First-principles data

At the HSE06 (relaxed in HSE06) + transition-state theory with r²SCAN prefactors level, H_i in a-In-Ga-Zn-O (In:Ga:Zn = 1:1:2) (162-atom supercell, sample 3) (remark: a learned potential made the glass; the activation energy is too high, to judge by measurements) shows a base-10 logarithm of the defect diffusivity in cm²/s at 100 °C in the +1 charge state of -14.1, a base-10 logarithm of the defect diffusivity in cm²/s at 200 °C in the +1 charge state of -11.5, a base-10 logarithm of the defect diffusivity in cm²/s at 300 °C in the +1 charge state of -9.8 and a base-10 logarithm of the defect diffusivity in cm²/s at 400 °C in the +1 charge state of -8.6.
At the B3LYP-D4/C-PCM with no outer waters level, VO(NH2OH)(H2O)4²⁺ (aq) (distorted octahedral, doublet, ligand bound by 1 O on N, protonated at amine N; ligand, in any protonation state: hydroxylamine) shows a r(O–H) for the most positive H of 0.973 Å, a zero-point vibrational energy of 387.8 kJ mol⁻¹ and a CN_V of 6.
According to r²SCAN on r²SCAN+rVV10 geometries, an F atom (in C4F5; bonded to C; F-C 1.36 Å; one of 3 alike) of reacted hexafluorobutadiene (split into F (on Hf) and C4F5 (on O)) on hydroxylated m-HfO2(-111) with 2.3 terminal OH, 2.3 bridging OH and 2.3 H2O per nm² (θ = 0.76 nm⁻²) (remark: other products may be lower) has a ground-state partial charge on F from Bader analysis of -0.65 e, a final-state Bader charge of F, including the core-hole charge of 0.06 e, an adsorbate Bader electron gain in the core-hole state (overstates charge transfer) of 0.15 and a spread of the F 1s initial-state shifts across like atoms (highest minus lowest) of 0.49 eV.
According to rev-vdW-DF2//r²SCAN+rVV10, the removal of one surface atom as GeI(g) on initially clean Ge(100)-p(2×2) with buckled dimers after adsorption of 3.1 I atoms per nm² (1.28 nm^2 surface supercell) (remark: not checked against measurements; an upper bound) has a ΔE_removal at the most favorable site found, with any ligands drawn from the surface of 3.65 eV.
According to r²SCAN+rVV10, the reaction Ge-Se + HBr → Ge-Br + H-Se of one molecule with one Ge-Se bond in amorphous phase of GeSe2 (local geometry of one site selected for a low transition state: Ge–Se 2.39 Å, Ge–Se–Ge 103°, 4 Se nearest neighbours at the attacked Ge, 2 Ge at the leaving Se) (remark: a learned potential made the glass; the highest of 3 saddles; a higher saddle may lie on the way; counted from a lower form of the glass) has a ΔZPE‡ relative to the separated gas molecule and glass host of 0.01 eV.
At the finite-field PBEsol level, those unreacted O-H bonds that were held in place (3 per cell) around the step O-H* + HfCl4 → O-HfCl3* + HCl on hydroxylated (101) face of α-cristobalite SiO2 with 4.9 OH nm⁻² present as single silanols (supercell cross-section 1.6 nm²) (remark: not checked against measurements; the product may have lower forms; each bond is taken as a local mode) shows a total IR intensity of their stretching modes after the reaction step (electric field normal to the surface) of 30 km/mol.
According to CCSD(T)//ωB97X-D3(BJ), the gas-phase dissociative ionization e⁻ + S(OH)(OtBu) → S(OH)⁺ + OtBu + 2 e⁻ (remark: not checked against measurements) has a thermochemical onset at 0 K of 12.31 eV.
According to transition-state theory on HSE06-D3(BJ)//r²SCAN+rVV10 with a ωB97M-V cluster correction, the etch step (*Ge)(*GeH)(*Si)Si(OH) + H2O(g) + H2O(g) → (*Ge)(*Si)Si(OH)2 + *GeH2 + H2O(g) (H2O breaking the Si-Ge dimer bond, with a second H2O as the proton's relay) on Si0.5Ge0.5(100) surface with OH on the Si atom and H on the Ge atom of every dimer, on alternating sides of the dimer row (scission of the 2.46 Å bond at the Si center initially coordinated by one O (1.66 Å), one Si (2.36 Å) and two Ge (2.40, 2.46 Å), 1.22 nm² cell) (remark: r2SCAN+rVV10 missed its lab check on barriers; a higher saddle may lie on the way; one random arrangement of the alloy) has a log10 of the rate constant in s⁻¹ for passage from the adsorbed state through the TS at 25 °C of -7.4 and a log10 of the rate constant in s⁻¹ for passage from the adsorbed state through the TS at 250 °C of 0.4.
At the ωB97M-V//ωB97X-D3(BJ) level, the ligand redistribution RuCl4(g) + Zn(C2H5)2(g) → Ru(C2H5)Cl3(g) + Zn(C2H5)Cl(g) (remark: not checked against measurements; a ground state's spin is unsure) shows a ΔrH(298 K) of -152.4 kJ mol⁻¹, a molar Gibbs energy change on reaction at 100 °C and a pressure of 1 bar of -155.5 kJ mol⁻¹, a molar Gibbs energy change on reaction at 200 °C and a pressure of 1 bar of -156.7 kJ mol⁻¹, a molar Gibbs energy change on reaction at 300 °C and a pressure of 1 bar of -157.9 kJ mol⁻¹ and a molar Gibbs energy change on reaction at 400 °C and a pressure of 1 bar of -159.2 kJ mol⁻¹.
According to RPBE//r²SCAN+rVV10, the removal of one surface atom as NbO2(g) on initially bare NbN(100) with 7.7 N per 100 Å² replaced by O (0.78 nm^2 surface supercell) (remark: not checked against measurements; a rebuilt layer, which a real surface needn't reach; an upper bound) has a ΔE_removal at the most favorable site found, with any ligands drawn from the surface of 5.57 eV.
At the DFT (r2SCAN) level, a Ga atom (neighbours O at 1.82, 1.84, 1.89 and 1.90 Å; nearest metal Ga at 3.06 Å; 2.35 Å from the defect) at interstitial H (charge +1; as a hydroxyl; nearest metals Ga at 2.4 Å, Ga at 2.5 Å, Ga at 2.7 Å, Ga at 3.1 Å and Ga at 3.4 Å) in non-crystalline Ga-Zn oxide of metal composition Ga:Zn = 5:1 (remark: not checked against measurements; a learned potential made the glass; includes a lasting rearrangement of the glass; without the cell's charged background, about 0.2 eV higher per unit of positive charge; with the core hole its sign may differ) shows a Ga 1s XPS binding energy shift (initial-state approximation) referenced to the mean of all Ga sites in the defect-free film of 0.48 eV and an initial-state Ga 1s core-level binding energy shift relative to the same atom in the defect-free structure of 0.26 eV.
According to G0W0@ωB97X-D3(BJ)//ωB97X-D3(BJ), gaseous [NbCl5]2 (name: niobium pentachloride dimer) (remark: not checked against measurements) has a binding energy of occupied level 1 counted down from the HOMO, degenerate levels counted once of 11.2 eV, a binding energy of occupied level 2 counted down from the HOMO, degenerate levels counted once of 11.5 eV, a binding energy of occupied level 3 counted down from the HOMO, degenerate levels counted once of 11.9 eV, a binding energy of occupied level 4 counted down from the HOMO, degenerate levels counted once of 12.3 eV, a binding energy of occupied level 5 counted down from the HOMO, degenerate levels counted once of 12.5 eV and a binding energy of occupied level 6 counted down from the HOMO, degenerate levels counted once of 12.6 eV.
According to r²SCAN-D4/SMD//B3LYP-D4, Si–N bond scission by aqueous HF/H3PO4 in the SiN_x model cluster Si(NHSiH3)2(NH2)-NH2 (explicit solvation by 3 extra waters, 1 molar etchant in preassociated form, associative channel) (remark: this method missed its lab check) has a Gibbs free energy of the reactant complex relative to the separated reactants at 25 °C of -14.4 kJ mol⁻¹, a ΔG‡(TS1) vs. separated reactants (Si–F formation, 25 °C) of -2.0 kJ mol⁻¹, a ΔG of the adduct intermediate with respect to the separate reactants at 25 °C of -82.1 kJ mol⁻¹, a ΔG(isolated reactants → transition state 2) for cleavage of the Si–N bond at 25 °C of -39.0 kJ mol⁻¹ and a product-complex free energy at 25 °C, referenced to the free reactants of -93.3 kJ mol⁻¹.
At the DFT (PBEsol) level, polar orthorhombic (Pca21) ZrO2 with V on 3.12% of the cation sites and N on 1.56% of the anion sites (zero external stress, random alloy modelled by one Zr31VO63N SQS) (remark: not checked against measurements) shows a tr(ε∞)/3 of 5.63.
At the PBEsol on r²SCAN+rVV10 geometries level, a shorted capacitor of polar (Pca21) ZrO2 (001) between W(110) electrodes (8 cation planes thick, bcc W strained to fit the film, abrupt single-domain model, polarization counted from cubic fluorite, with 1/2 O removed and 1/2 N added for each outermost cation at its top interface, polarized away from the top interface) (remark: not checked against measurements; includes any change in the interface's reconstruction) shows an energy change from the stoichiometric interface (relative to O2 and N2 at 0 K, uncorrected) of 1.79 eV per O replaced.
At the LAK on r²SCAN geometries level, a Ga atom (with a share of the trapped electrons; neighbours O at 1.88 and 1.92 Å; H at 1.69 Å; nearest metal Ga at 2.47 Å; 1.09 Å from the defect) at an O vacancy holding one H (charge -1; as H on metal; the missing O was bonded to 2 Ga and 2 Zn; nearest metals Ga at 1.1 Å, Ga at 1.7 Å, Zn at 2.3 Å, Zn at 2.4 Å and Zn at 3.5 Å) in amorphous Ga-Zn oxide (Ga:Zn = 1:1) (remark: such values missed their lab check; a learned potential made the glass; metals trap two of the electrons) shows a ⁷¹Ga quadrupole coupling constant (C_Q) of 13.4 MHz and a η (EFG) of 0.64.